Crystal; Space group; System; Functional; Result
Re; P63/mmc; free-standing 1.25 nm diameter [2-1-10] nanowire, 23 atoms per repeat; DFT-r2SCAN; "fraction of bulk bonds broken in the ideal cut (bond cutoff 3.29 Å) 20 %; ratio of undercoordinated to total atoms N_uc/N_tot for the ideal bulk truncation 61 %"
titanium disilicide (TiSi2); Cmcm; suspended 1.36 nm diameter [100]-oriented nanowire, 36 atoms per unit cell, composition Ti12Si24; DFT-r2SCAN; "fraction of bulk bonds broken in the ideal cut (bond cutoff 3.1 Å) 17 %; ratio of undercoordinated to total atoms N_uc/N_tot for the ideal bulk truncation 53 %"